Simulation summary

Within transition-state theory on HSE06-D3(BJ)//r2SCAN+rVV10, the reaction O-H* + O-AlMe2* → (O)2AlMe* + CH4 (later ligand exchange; following O-H* + AlMe3 → O-AlMe2* + CH4; the grafted Al is bonded to one O and one OH of the surface) on amorphous InGaZnO4 with 6.9 OH per nm² (1.16 nm² cell) (remark: r2SCAN+rVV10 missed its lab check on barriers; one patch of a glass that a learned potential made) is found to have a log10 of the rate constant of crossing the barrier in s⁻¹ (100 °C) of -1.6, a log10 of the rate constant of crossing the barrier in s⁻¹ (200 °C) of 1.1, a log10 of the rate constant of crossing the barrier in s⁻¹ (300 °C) of 2.9 and a log10 of the rate constant of crossing the barrier in s⁻¹ (400 °C) of 4.1.
The reaction H* + H* → H2(g) (recombinative desorption) at an adatom and the nearest rest atom (N-H and In-H) on H-covered InN(0001)-2×2 with N adatoms (1.30 nm² cell) was studied in transition-state theory on r2SCAN+rVV10 (remark: this method missed its lab check on barriers), where its log10 of the rate constant of crossing the barrier in s⁻¹ (400 °C) equals -6.5, its log10 of the rate constant of crossing the barrier in s⁻¹ (550 °C) equals -2.8 and its log10 of the rate constant of crossing the barrier in s⁻¹ (700 °C) equals -0.3.
Within PBE0-D3(BJ)//ωB97X-D3(BJ), gaseous W(OH)2 (name: dihydroxotungsten) (remark: not checked against measurements) is found to have an anion vertical detachment energy of 1.10 eV.
Within optB88-vdW//rev-vdW-DF2, the reaction Rh(CH2CHCH2)2* → Rh(CH2CHCH2)(CH2CHCH)* + H* on Si-terminated MnP-type RhSi(011) (axes b < a < c) (remark: the same calculation in rev-vdW-DF2 missed its lab check) is found to have an activation barrier from the adsorbed reactant of 0.85 eV.